Computed values

Within DFT (PBE), Pt2Au (Fd-3m) is found to have a density of 18.65 g/cm³, a cohesive energy of 4.51 eV/atom and a states at Fermi level of 0.51 per eV per atom.
Within r2SCAN+rVV10, tetragonal MgSi2Yb2 (P4/mbm) is found to have a density of 6.60 g/cm³, an energy above competing phases of 6 meV/atom, a cohesive energy of 3.81 eV/atom and a states at Fermi level of 1.49 per eV per atom.
tetragonal IrLaP (I4_1md) was studied in DFT (r2SCAN), where its density equals 9.71 g/cm³, its energy above competing phases equals 36 meV/atom, its cohesive energy equals 6.14 eV/atom and its states at Fermi level equals 0.53 per eV per atom.
inverse spinel magnesium orthostannate (Imma) was studied in r2SCAN+rVV10, where its density equals 4.79 g/cm³, its energy above competing phases equals 10 meV/atom and its cohesive energy equals 5.20 eV/atom. In experiments on Mg2SnO4 (Fd-3m), the density is 4.74 g/cm³.
Within DFT (r2SCAN), rhombohedral O6ScSr3Y (R-3c) is found to have a density of 5.00 g/cm³, an energy above competing phases of 29 meV/atom and a cohesive energy of 6.15 eV/atom.
Within DFT (r2SCAN), rhombohedral Ca2ISb (R-3m) is found to have a density of 3.91 g/cm³, an energy above competing phases of 10 meV/atom and a cohesive energy of 3.47 eV/atom.
Within r2SCAN+rVV10, orthorhombic barium titanium oxide (BaTiO3) (Cmcm) is found to have a density of 5.86 g/cm³, an energy above competing phases of 95 meV/atom and a cohesive energy of 6.53 eV/atom. In experiments on BaTiO3 (P4mm), the density is 5.9 g/cm³.
trigonal Au2BaTe2 (P-3m1) was studied in r2SCAN+rVV10, where its density equals 8.52 g/cm³, its energy above competing phases equals 101 meV/atom, its cohesive energy equals 3.75 eV/atom and its states at Fermi level equals 0.04 per eV per atom.
monoclinic Re3Se6Tl2 (C2/c) was studied in DFT (r2SCAN), where its density equals 8.83 g/cm³, its energy above competing phases equals -70 meV/atom and its cohesive energy equals 4.33 eV/atom.
NdNiSn2 (Cmmm) was studied in DFT (r2SCAN), where its density equals 8.00 g/cm³, its energy above competing phases equals 32 meV/atom and its states at Fermi level equals 0.55 per eV per atom.
Sr6Sb2O11 (P1) was studied in DFT (r2SCAN), where its density equals 5.13 g/cm³, its energy above competing phases equals 38 meV/atom and its cohesive energy equals 5.10 eV/atom.
Within DFT (r2SCAN), cubic RuSbScTc (F-43m) is found to have a density of 9.31 g/cm³, an energy above competing phases of 190 meV/atom, a cohesive energy of 5.19 eV/atom and a states at Fermi level of 0.79 per eV per atom.
hexagonal B2Ir3Zr (P6/mmm) was studied in DFT (r2SCAN), where its density equals 14.77 g/cm³, its energy above competing phases equals 64 meV/atom, its cohesive energy equals 7.19 eV/atom and its states at Fermi level equals 0.34 per eV per atom.
Within DFT (r2SCAN), orthorhombic MgNiSn (Pnma) is found to have a density of 6.35 g/cm³, a cohesive energy of 3.43 eV/atom and a states at Fermi level of 0.323 per eV per atom.
Within DFT (r2SCAN), RhIrCu2 (R-3m) is found to have a density of 13.52 g/cm³, an energy above competing phases of 45 meV/atom, a cohesive energy of 5.06 eV/atom and a states at Fermi level of 0.74 per eV per atom.
orthorhombic Cd2F6Pd (Cmce) was studied in r2SCAN+rVV10, where its density equals 6.36 g/cm³, its energy above competing phases equals 23 meV/atom and its cohesive energy equals 3.52 eV/atom.